First-principles data

formula & space group & method & result \\
\hline
MoSe & #12 & r2SCAN+rVV10 & density 7.51 g/cm³; energy above competing phases 85 meV/atom; cohesive energy 4.83 eV/atom; states at Fermi level 0.19 per eV per atom \\
BaMnRuH6 & P63mc & HSE06 hybrid DFT & computed least direct gap 3.48 eV \\